compound & space group & method & remark & energy of mixing from TiFeIrIn and TiFeCoIn in the F-43m structure [meV/atom] \\
\hline
Ti$_2$Fe$_2$CoIrIn$_2$ & #115 & LAK & doubtful: it includes the strain energy of another functional's geometry & 4.985 \\
Ti4Fe4CoIr3In4 & P-43m & OFR2 & doubtful: it includes the strain energy of another functional's geometry & 42.87 \\